Simulation summary

Co₄Ge₆Mn (001) (I4̄2m, tetragonal), 12.8 Å film by DFT (LDA) (remark: doubtful: it includes the strain energy of another functional's geometry) -> surface energy σ 1.83 J/m^2
AlCo₂CuPt₄ (010) (Cm, monoclinic), 6.8 Å film by PET-OMat-S (machine-learned potential) -> surface energy σ 1.79 J/m^2
Ga₂LaPd₂Sc (101̄0) (P3̄m1, trigonal), 7.7 Å film by DFT-r2SCAN -> surface energy σ 1.37 J/m^2
TaPd3 (Pmmn), (001) surface, 14.5 Å film by optB88-vdW (remark: doubtful: it includes the strain energy of another functional's geometry) -> surface energy σ 1.89 J/m^2
Ag₉Cu (110) (P4/mmm, tetragonal), 8.1 Å film by PET-OMAD-S (machine-learned potential) -> surface energy σ 1.18 J/m^2
CaO (P63/mmc), (10-11) surface, 8.3 Å film by DFT (LDA) (remark: doubtful: it includes the strain energy of another functional's geometry) -> surface energy σ 1.32 J/m^2 [lab value: CaO (Fm-3m): mean surface energy = 1.31 J/m² (298 K, surface enthalpy)]
Y2SiSe (R-3m), (11-20) surface, 6.1 Å film by r²SCAN+rVV10 -> surface energy σ 1.57 J/m^2
Fe₅Pd₄Pt (110) (P4/mmm, tetragonal), 7.6 Å film by PET-OMat-S (machine-learned potential) -> surface energy σ 1.91 J/m^2
B₄FeHf (110) (Cmmm, orthorhombic), 11.1 Å film by WC (remark: doubtful: it includes the strain energy of another functional's geometry) -> surface energy σ 3.57 J/m^2
Pb₃S₂Te (010) (C2/c, monoclinic), 13.0 Å film by DFT-PBEsol -> surface energy σ 0.31 J/m^2
CdO (110) (Pm3̄n, cubic), 8.8 Å film by MACE-MPA-0 (machine-learned potential) -> surface energy σ 0.45 J/m^2 [lab value: CdO (Fm-3m): mean surface energy = 0.5 J/m² (rough surface enthalpy from heat of dissolution of powder, heat of solution calorimetry)]
MgYAl4 (Immm), (100) surface, 6.7 Å film by PET-OMAD-S (machine-learned potential) -> surface energy σ 1.08 J/m^2
Al₂Cu₄Zn₃ (101̄0) (P3̄m1, trigonal), 10.8 Å film by r²SCAN+rVV10 (remark: doubtful: it includes the strain energy of another functional's geometry) -> surface energy σ 1.61 J/m^2
AlBInP₃ (112̄0) (P3m1, trigonal), 5.6 Å film by rMS-RPBEl (remark: doubtful: it includes the strain energy of another functional's geometry) -> surface energy σ 0.27 J/m^2
1T-PdSe2 (P-3m1), (11-20) surface, 3.8 Å film by HISS (remark: doubtful: it includes the strain energy of another functional's geometry) -> surface energy σ 0.19 J/m^2
NSc₂ (112̄0) (R3̄m, rhombohedral), 9.6 Å film by DFT-r2SCAN -> surface energy σ 1.78 J/m^2
SSe₂Sr₃ (112̄0) (P3̄m1, trigonal), 6.5 Å film by DFT-HSE06 -> surface energy σ 0.85 J/m^2
Al₃Pt (100) (Pnma, orthorhombic), 10.2 Å film by DFT-HSE06 (remark: doubtful: it includes the strain energy of another functional's geometry) -> surface energy σ 1.66 J/m^2
Ca₄Mg (100) (I4/m, tetragonal), 9.6 Å film by DFT (LDA) (remark: doubtful: it includes the strain energy of another functional's geometry) -> surface energy σ 0.66 J/m^2
Cu₂Se₂Sr (112̄0) (P3̄m1, trigonal), 4.1 Å film by DFT-r2SCAN -> surface energy σ 0.39 J/m^2
Al₂InZn₂ (100) (I4/mmm, tetragonal), 7.9 Å film by BEEF-vdW -> surface energy σ 0.78 J/m^2
HgKSe (001) (C2/m, monoclinic), 14.5 Å film by WC (remark: doubtful: it includes the strain energy of another functional's geometry) -> surface energy σ 0.15 J/m^2
Ag₃Au₄La₂ (001) (Fmmm, orthorhombic), 14.5 Å film by MACE-MPA-0 (machine-learned potential) -> surface energy σ 0.70 J/m^2
Al₅Ru₆Ti (010) (Cmmm, orthorhombic), 6.3 Å film by DFT-PBEsol -> surface energy σ 2.51 J/m^2
B₂Nb₃ (101) (P4/mbm, tetragonal), 4.3 Å film by DFT-r2SCAN -> surface energy σ 3.40 J/m^2
tetragonal CaCl₂ (101), 10.4 Å film by PET-OMAD-S (machine-learned potential) (remark: doubtful: the cells may differ in a second way, such as a distortion that only some of them made, so their differences needn't come from the stated change) -> surface energy σ 0.31 J/m^2
Sc4TiO4Se4 (C2/m), (100) surface, 13.1 Å film by HSEsol (remark: doubtful: it includes the strain energy of another functional's geometry) -> surface energy σ 0.97 J/m^2
PtSrZn (101̄0) (P6̄2m, hexagonal), 6.3 Å film by DFT-r2SCAN -> surface energy σ 0.89 J/m^2
Ni₃Sr₂ (110) (Cmce, orthorhombic), 6.7 Å film by DFT-PBEsol -> surface energy σ 1.07 J/m^2
GaRu₂Sc₃ (110) (P4/mmm, tetragonal), 9.1 Å film by DFT-PBEsol -> surface energy σ 1.89 J/m^2
Au₃Pd₂Sn₂ (100) (C2/m, monoclinic), 4.6 Å film by DFT-PBEsol -> surface energy σ 1.18 J/m^2
LiPSr (112̄0) (P6₃/mmc, hexagonal), 8.7 Å film by DFT-PBEsol -> surface energy σ 0.92 J/m^2